Computed values

[rVV10] carbon dioxide (space group No. 136), at 6 gigapascals: enthalpy relative to the Cmce structure = -2.970 meV/atom
[LDA] carbon diselenide (space group No. 136), optimized under 0.5 GPa with P41212 as input: enthalpy relative to the Cmce structure = 29.66 meV/atom